{"formula": "rhombohedral antimony(III) telluride", "case": "based on the r²SCAN-rVV10 crystal structure", "xc": "QSGW", "computed band gap [eV]": 0.49, "experimental value": "band gap 0.3 eV (rhombohedral)"}
{"formula": "bcc iron", "xc": "rev-vdW-DF2", "bulk modulus B0 [GPa]": 210, "experimental value": "bulk modulus 170 GPa (α)"}